* ScBi2SbTe6 (space group Pm): r²SCAN+D3(BJ) harmonic average of the effective mass of holes over crystal directions 0.229 m0